We ran DFT-PBEsol on NaCl-type strontium telluride (-1.2% biaxial strain in the (110) plane) and found that its VRH Poisson's ratio is 0.253, its longitudinal sound velocity v_l (polycrystalline) is 3.682 km/s, its shear sound speed (polycrystalline) is 2.117 km/s and its Debye temperature (elastic) is 213.1 K. When rock salt potassium hydride is calculated with DFT-PBEsol, the VRH Poisson's ratio is 0.199, the longitudinal sound velocity v_l (polycrystalline) is 4.433 km/s, the shear sound speed (polycrystalline) is 2.716 km/s and the Debye temperature (elastic) is 318.6 K. We ran DFT-PBEsol on rock salt calcium sulfide (+0.75% biaxial strain in the (001) plane) and found that its VRH Poisson's ratio is 0.217, its longitudinal sound velocity v_l (polycrystalline) is 6.537 km/s, its shear sound speed (polycrystalline) is 3.932 km/s and its Debye temperature (elastic) is 457.9 K. When rock salt scandium nitride (at 3 GPa) is calculated with DFT-PBEsol, the VRH Poisson's ratio is 0.197, the longitudinal sound velocity v_l (polycrystalline) is 10.14 km/s, the shear sound speed (polycrystalline) is 6.229 km/s and the Debye temperature (elastic) is 919.4 K. In experiments on ScN (Fm-3m) at ambient pressure, the Debye temperature is 721 K.